Formula	Space group	Functional	Remark	Magnetic moment [μB/atom]
calcium iron gallium arsenide (Ca3Fe5GaAs6)	P1	r²SCAN	-	0.00
Fe-Ni-Pd compound FeNi2Pd	P4/mmm	r²SCAN	-	1.29
yttrium arsenide (Y5As3)	P6_3/mcm	r²SCAN	the magnetic order is undecided	0.00
potassium yttrium scandium oxide (K2YScO4)	R-3m	r²SCAN	-	0.00
calcium magnesium tin oxide (CaMgSn3O8)	P6_3mc	r²SCAN	-	0.00
LiMgTa2HO4	P-6c2	r²SCAN	-	0.00
Cd2Se7O16	P1	r²SCAN	-	0.00
Mg-Cd-In compound MgCdIn2	P4/mmm	r²SCAN+rVV10	-	0.00
Mg2IrAuSb2	P-4m2	r²SCAN+rVV10	-	0.00
mercury indium selenide (HgIn2Se2)	R-3m	r²SCAN+rVV10	-	0.00
indium selenide (In3Se4)	R-3m	r²SCAN+rVV10	-	0.00
magnesium cobalt molybdenum oxide (MgCoMo4O8)	F-43m	r²SCAN	-	0.00
mercury zinc tin sulfide (HgZnSnS4)	I-4	r²SCAN+rVV10	-	0.00
zirconium aluminum nitride (Zr6Al2N)	Fm-3m	r²SCAN	the magnetic order is undecided	0.10
Ge3SiS8	Cc	optB86b-vdW	-	0.00
rubidium potassium gallium oxide (RbKGa2O4)	Pbca	r²SCAN+rVV10	-	0.00
LuV(BO3)2	R-3	r²SCAN+U	the magnetic order is undecided	0.20
tantalum vanadium oxide (Ta2VO6)	Pbcn	r²SCAN+U	-	0.00
Ba4Ca2YAgHf8O24	Pm	r²SCAN	-	0.00
Zr3Mn2Co6GeSb4	R3m	r²SCAN	the magnetic order is undecided	0.53
hafnium gallium carbide (Hf4GaC2)	Cmcm	r²SCAN	-	0.00
WB2S4	P-3m1	r²SCAN+rVV10	-	0.00
YZr2Ni3InBi2	Imm2	r²SCAN+rVV10	-	0.00
Cs3Nb2SbO6F6	P2/c	r²SCAN	-	0.00
lithium scandium silicide (LiScSi)	Pnma	r²SCAN	-	0.00
PdPS	Pbcn	r²SCAN+rVV10	-	0.00
Al2(CN2)3	R-3c	r²SCAN	-	0.00
Ru-Os-Ga-Al compound Ru2OsGa3Al3	P4/nmm	r²SCAN	-	0.00
cesium indium antimonide (CsInSb4)	Pnma	r²SCAN	-	0.00
Er4HfAs2Se2S	Immm	r²SCAN+rVV10	4f moments left out	0.00
cesium rubidium gold oxide (Cs5Rb4AuO)	Cmcm	r²SCAN	the magnetic order is undecided	0.02
Na3B4C4	P-6m2	r²SCAN	-	0.00